First-principles data

Calculations on ScV2MoC3H in R3m (spin-orbit: if heavy) with isotropic Eliashberg theory in r²SCAN yield a superconducting temperature by isotropic Eliashberg theory of 18.1 K. With r²SCAN+rVV10, we obtain for KNbS2 in P-6m2 a bulk modulus of 80 GPa. Calculations on Hf(SeO3)2 in P-3 with r²SCAN+rVV10 yield an energy of formation of -1.82 eV per atom. Calculations on Nb4C3O2 in R-3m with DFT (r2SCAN) yield a logarithmic mean energy of the phonons that couple in r2SCAN of 21.0 meV, a London penetration depth without defects in r2SCAN of 91 nm, a coherence length without defects in r2SCAN of 5 nm, a spread of the superconducting gap over the Fermi surface in r2SCAN of 23 % and a product of λ and the phonons' mean square energy in r2SCAN of 1659 meV². With DFT (r2SCAN), we obtain for Ra3Pd2S in Cmmm a net moment of 0.00 μB per atom. Calculations on Cr2O3 in R-3c (temperature: 600) with r²SCAN+U yield a share of the heat-carrying phonons' scattering that is by four-phonon collisions at 600 K by the Boltzmann equation in r2SCAN+U of 4.3 % and a free path beyond which half of the heat is carried at 600 K by the Boltzmann equation in r2SCAN+U of 41.6 nm. Calculations on Tc2OsC in P-6m2 with DFT (r2SCAN) yield a bulk modulus of 382 GPa. Calculations on Nb12GaGe3 in Fm-3 with DFT (r2SCAN) (remark: the magnetic order is undecided) yield a net moment of 0.11 μB per atom.